{"formula": "LaTaO₄", "sg": "P2/c, No. 13", "xc": "PBEsol", "average bond length from La to its 8 closest atoms [Å]": 2.490}